First-principles data

W2TaS2Se2Te2 (space group P3m1) | HLE17 | density of states within about 0.2 eV of the Fermi level: 0.564 states/eV per atom
LaIrGa2 (space group Cmcm) | r2SCAN meta-GGA | energy of formation: -0.83 eV per atom
Ba2IrAu (space group R3m), +2.4% equibiaxial strain in (0001) | SevenNet-l3i5 (machine-learned potential) | volume: 39.6 Å³ per atom
MgZrO3 (space group P4mm) | r2SCAN+rVV10 | energy of formation: -3.10 eV per atom